Calculated properties

gas-phase protolysis Cu(Me-amd) + HI → CuI + HMe-amd, HMe-amd: N,N'-dimethylacetamidine, Me-amd: N,N'-dimethylacetamidinate by PBE0-D3(BJ)//ωB97X-D3(BJ) (remark: the same calculation in ωB97M-V missed its lab check on transition metals' reaction enthalpies) => enthalpy of reaction at 298 K -122.9 kJ/mol